Calculations on the (11-2) face of Pd5Ge [C2/m] (outermost layer 2 Pd, subsurface PdGe) with r²SCAN yield a work function of 4.96 eV.